Computed values

amorphous SiO2 with 4.1 OH per nm², reaction O-H* + Mo(NtBu)2(NMe2)2 → O-Mo(NtBu)2(NMe2)* + HNMe2 (Mo(NtBu)2(NMe2)2 = bis(tert-butylimido)bis(dimethylamido)molybdenum), 1.45 nm² cell, gas at 10 Pa
functional: transition-state theory on optB88-vdW//r²SCAN+rVV10
remark: r2SCAN+rVV10 missed its lab check on sticking probabilities; an upper limit; no saddle was found; one patch of a glass that a learned potential made; the slab has a lower form
log10 of the net rate per site in s⁻¹, ignoring competing reactions (150 °C): 4.2
log10 of the net rate per site in s⁻¹, ignoring competing reactions (250 °C): 4.1
log10 of the net rate per site in s⁻¹, ignoring competing reactions (350 °C): 4.1
log10 of the net rate per site in s⁻¹, ignoring competing reactions (450 °C): 4.0

monoclinic HfO2 (space group P21/c), interstitial Au, in its lowest form at each charge
functional: HSE06
remark: not checked against measurements
change in formation energy at a hydrostatic volume change of -1.5% (charge +3, Fermi level at the valence band top): 260 meV
change in formation energy at a hydrostatic volume change of +1.5% (charge +3, Fermi level at the valence band top): -305 meV
change in formation energy at -2% biaxial strain in the (001) plane (charge +3, Fermi level at the valence band top): 441 meV
change in formation energy at +2% biaxial strain in the (001) plane (charge +3, Fermi level at the valence band top): -542 meV
change in formation energy at -1% strain under uniaxial stress along [100] (charge +3, Fermi level at the valence band top): 66 meV
change in formation energy at +1% strain under uniaxial stress along [100] (charge +3, Fermi level at the valence band top): -74 meV

gas-phase ion-pair formation e⁻ + TaCl4(acac) → TaCl3(acac)⁺ + Cl⁻ + e⁻, acac: acetylacetonato
functional: PBE0-D3(BJ)//ωB97X-D3(BJ)
remark: not checked against measurements
thermochemical threshold energy at 0 K: 6.40 eV

rutile-type TiO2 with 2 substitutional Al on the Ti sublattice and 1 vacancy on the O sublattice per 16-formula-unit cell, (101) film with in-plane lattice fixed to RuO2, most favorable arrangement found, P1 symmetry, in the ideal rutile frame, one domain, fixed-cell response at 0 K
functional: PBEsol
remark: the same calculation in r2SCAN+rVV10 missed its lab check; the rutile cell can't hold a distortion that may lower it; for one orientation of the dopants; seems to include a switch that may be irreversible; the cell is polar, so this may be a frozen ferroelectric's response; r2SCAN+rVV10 missed a lab check of how strain shifts anatase's soft mode; undoped rutile TiO2 comes out much too soft
polarization induced by 1 MV/cm (normal to the film, in the softer sense): 24.70 μC/cm²
energy density stored at 1 MV/cm (normal to the film, in the softer sense): 5.78 J/cm³